formula; symmetry; system; theory; remark; result
Sn₂Co₄ScGe₄; I4̄2m; -; r2SCAN+rVV10; -; heat of formation -0.21 eV per atom
Sr2PtNSb; P4/mmm; neutral Sb vacancy, 30-atom cell; DFT-PBEsol; -; electronic density of states near the Fermi level (within about 0.4 eV) 0.297 states/eV per atom
(100)-oriented RhTi₂Si₂ surface; C2/m; 8.6 Å film; vdW-DF2; -; work function Φ 4.48 eV
NaPSe3; C2/m; (010) surface, 15.3 Å film; DFT-HSE06; -; E_surf 0.17 J/m²
Ca3RhSn3; C2/m; (110) surface, 8.4 Å film; HISS; -; work function Φ 2.51 eV
(101̄1)-oriented NiTaSi surface; R3̄m; 6.6 Å film; PBEsol+DMFT; -; "largest persistent d-electron local moment in the paramagnet 0.060 μ_B; largest equal-time local magnetic moment of any d shell 1.031 μ_B; QP mass enhancement 1.075"
Al₂PAs; C2/m; neutral missing arsenic atom (v_As), 32-atom cell, from the pure elements; r2SCAN+SOC; doubtful: it includes the strain energy of another functional's geometry; formation energy 1.62 eV
CuGa3As2Se2; P-4m2; Ge substituting for As, 1 in 8; r2SCAN+D3(BJ)+SOC; doubtful: it includes the strain energy of another functional's geometry; energy of substitution 1.02 eV
MnSbTe; P3m1; sheet, 2 layers; DFT-HSE06; -; net magnetization 1.01 μB per atom
Ti6Ga2C; Fm-3m; (111) surface, 9.4 Å film; PBEsol+DMFT; -; "largest persistent d-electron local moment in the paramagnet 0.368 μ_B; largest equal-time local magnetic moment of any d shell 1.643 μ_B; QP mass enhancement 1.289"
(100)-oriented WSi surface; P4/nmm; 11.0 Å film; DFT (LDA); -; electronic density of states near the Fermi level (within about 0.2 eV) 0.516 states/eV per atom
ZnSiO₃; Ibam; -; DFT-r2SCAN; -; "theoretical largest eigenvalue gap in the neighborhood of the Fermi level 4.037 eV; theoretical ε(lowest unoccupied) − ε(highest occupied) 4.037 eV"
Ti2PBi; P63/mmc; neutral Bi-on-P antisite, 32-atom cell; DFT-HSE06; -; electronic density of states near the Fermi level (within about 0.4 eV) 0.375 states/eV per atom
Zn₃Ni₂Ba; Cmcm; -; DFT-r2SCAN; -; electronic density of states near the Fermi level (within about 0.4 eV) 0.554 states/eV per atom
NbSn₂VS₈; P2/m; chlorine incorporated on the sulfur sublattice (Cl_S) (site 2 of 4), 1 in 16; r2SCAN+D3(BJ); -; "electronic density of states near the Fermi level (within about 0.4 eV) 0.121 states/eV per atom; spin polarization near E_F 60.17 %; total spin moment per cell 5 μ_B; largest local magnetic moment (spin contribution) 1.718 μ_B"
FeRuCaP₂; I4̄m2; selenium incorporated on the phosphorus sublattice (Se_P), 1 in 10; DFT-HSE06; -; electronic density of states near the Fermi level (within about 0.4 eV) 0.241 states/eV per atom
RuNi₃Sr₂Ge₄; C222; -; SOGGA; -; electronic density of states near the Fermi level (within about 0.4 eV) 0.553 states/eV per atom
Ni₅Pd₄; I4/mmm; -; SOGGA; -; "electronic density of states near the Fermi level (within about 0.2 eV) 1.606 states/eV per atom; spin polarization near E_F -76.87 %; largest local magnetic moment (spin contribution) 0.771 μ_B"
(001)-oriented SnGeO₄ surface; Pmmm; 9.8 Å film; DFT (LDA); -; CBM depth below vacuum 6.01 eV
Sb₂Se₂Te; R3m; germanium incorporated on the antimony sublattice (Ge_Sb) (next to 6 Se), 1 in 14; r2SCAN+rVV10; -; energy of substitution 0.51 eV
AlCo₂Si; -; film with its surfaces parallel to the (110) planes, about 8 Å thick (on the ordered crystal's own axes), with In for the outermost Al; HISS; -; theoretical band gap E_g 0.00 eV
Sn₄Cu₂Pd; R3̄m; -; MACE-MPA-0 (machine-learned potential); -; "Voigt–Reuss–Hill shear modulus 19.75 GPa; modulus of elasticity (Hill average) 54.01 GPa; elastic stiffness constant C11 89.09 GPa; elastic stiffness constant C12 60.73 GPa; elastic stiffness constant C13 51.11 GPa; elastic stiffness constant C33 108.3 GPa"
(100)-oriented Ag₂LaSi₂ surface; I4/mmm; 8.5 Å film; SCAN+rVV10; -; theoretical band gap E_g 0.00 eV
AlCo₃Mn₅Nb₃; P3m1; neutral niobium-on-manganese antisite (Nb_Mn) (next to 3 Co, 3 Mn and 6 Nb), 36-atom cell; DFT-r2SCAN; doubtful; "electronic density of states near the Fermi level (within about 0.4 eV) 0.896 states/eV per atom; spin polarization near E_F -4.25 %; total spin moment per cell 17.32 μ_B; largest local magnetic moment (spin contribution) 2.378 μ_B"
RhGe4; P3121; -; DFT-r2SCAN; -; electronic density of states near the Fermi level (within about 0.4 eV) 0.234 states/eV per atom
Cd3ZnS3Te; P3m1; (11-20) surface, 6.2 Å film; DFT-HSE06; -; ionisation energy 6.20 eV
Cu₂AgPS₄; Pmn2₁; tellurium incorporated on the sulfur sublattice (Te_S) (site 2 of 3), 1 in 16; HISS; -; "theoretical largest eigenvalue gap in the neighborhood of the Fermi level 2.944 eV; theoretical ε(lowest unoccupied) − ε(highest occupied) 2.944 eV"
SrAg3Al2; P6/mmm; La substituting for Sr, 25% La; DFT (LDA); -; electronic density of states near the Fermi level (within about 0.4 eV) 0.502 states/eV per atom
CoNbP; P31m; neutral missing niobium atom (v_Nb), 27-atom cell; MS-PBEl; -; electronic density of states near the Fermi level (within about 0.4 eV) 0.728 states/eV per atom
La₄GeBiTe₂; P2/m; strontium incorporated on the lanthanum sublattice (Sr_La) (next to 1 Bi, 2 Ge and 3 Te), 1 in 16; DFT-HSE06; -; electronic density of states near the Fermi level (within about 0.4 eV) 0.245 states/eV per atom
(112̄0)-oriented ScKS₂ surface; R3̄m; 3.8 Å film; DFT-HSE06; -; CBM depth below vacuum 2.06 eV
HgCd₂Mg₃S₆; Cm; neutral missing magnesium atom (v_Mg) (site 1 of 3), 36-atom cell, from the pure elements; DFT-r2SCAN; -; formation energy 6.53 eV